When a random zinc-blende InP0.25As0.75 alloy is calculated with r2SCAN, the mean QTAIM (Bader) charge of In is 0.88 e, the mean QTAIM (Bader) charge of As is -0.85 e and the mean QTAIM (Bader) charge of P is -0.96 e.
We ran r2SCAN on amorphous In-Si-Zn oxide (In:Si:Zn = 3:1:2) (remark: a learned potential made the glass; not checked against measurements) and found that its mean Bader partial charge of indium is 1.95 e, its mean Bader partial charge of silicon is 3.31 e, its mean Bader partial charge of zinc is 1.32 e and its mean Bader partial charge of oxygen is -1.39 e.
When In-doped tetragonal (P42/nmc) HfO2 with In on 6.25% of cation sites and compensating vacancies on 1.56% of O sites (fully relaxed Hf30In2O63 supercell, one special quasi-random structure) is calculated with r²SCAN+rVV10 (remark: the tetragonal cell is distorted, and is tetragonal only on average), the mean In charge state from Bader partitioning, positive for electron loss is 2.00 e, the mean Hf charge state from Bader partitioning, positive for electron loss is 2.73 e and the mean O charge state from Bader partitioning, positive for electron loss is -1.36 e.
When monoclinic (P21/c) Hf0.5Zr0.5O2 with In on 12.5% of the cation sites and Nb on 12.5% of the cation sites (stress-free, one quasi-random Hf12Zr12In4Nb4O64 cell) is calculated with r²SCAN+rVV10, the mean In charge state from Bader partitioning, positive for electron loss is 2.03 e, the mean Hf charge state from Bader partitioning, positive for electron loss is 2.72 e, the mean Zr charge state from Bader partitioning, positive for electron loss is 2.68 e, the mean Nb charge state from Bader partitioning, positive for electron loss is 2.88 e and the mean O charge state from Bader partitioning, positive for electron loss is -1.32 e.